Calculated properties

crystal	symmetry	method	result
monoclinic Ta5NbN3 (tantalum niobium nitride)	Cm	DFT (PBE)	mean interatomic distance between niobium and its 3 nearest neighbouring atoms 2.174 Å; mean interatomic distance between tantalum and its 3 nearest neighbouring atoms 2.164 Å
monoclinic Ta5Nb3C2N2	Pm	DFT (r2SCAN)	mean interatomic distance between niobium and its 3 nearest neighbouring atoms 2.194 Å; mean interatomic distance between tantalum and its 3 nearest neighbouring atoms 2.173 Å
monoclinic Ta2Nb4N3 (tantalum niobium nitride)	C2/m	DFT (PBEsol)	mean interatomic distance between niobium and its 3 nearest neighbouring atoms 2.151 Å; mean interatomic distance between tantalum and its 3 nearest neighbouring atoms 2.139 Å
monoclinic Ta4Nb3MoC6 (tantalum niobium molybdenum carbide)	Pm	DFT (PBEsol)	mean interatomic distance between niobium and its 3 nearest neighbouring atoms 2.187 Å; mean interatomic distance between molybdenum and its 3 nearest neighbouring atoms 2.103 Å